We ran r2SCAN on ordered RuSi₀.₅Ge₀.₅ (space group R3̄m, No. 166) (superlattice, 4/4 stacking) and found that its volume per atom is 13 Å3/atom.